Computed values

PBEsol gives Mo2K3O7I (P63/mmc) (fixed K3Mo2O7Br cell) a mean distance to the nearest neighbour of 2.122 Å and a mean distance from the I site to its 26 nearest neighbours of 3.753 Å.
PBE gives Bi3Y4Sb (Pm-3m) (under +3% shear between [110] and [001]) a mean distance to the nearest neighbour of 3.148 Å, a shortest distance from Bi to its first shell of neighbours of 3.148 Å and a longest distance from Bi to its first shell of neighbours of 3.148 Å.
PBE gives a freestanding sheet of ordered BiSbTe1.5Se1.5 (in-plane ε_xx = ε_yy = +1.6%) a mean distance to the nearest neighbour of 2.907 Å, a height between the outermost atoms of 7.553 Å, a shortest distance from Sb to its first shell of neighbours of 2.693 Å and a longest distance from Sb to its first shell of neighbours of 3.424 Å.
r²SCAN predicts that Al8P3As5 (P2) (on the lattice of Ga8P3As5) has a mean distance to the nearest neighbour of 2.398 Å and a mean distance from the Al site to its 4 nearest neighbours of 2.418 Å.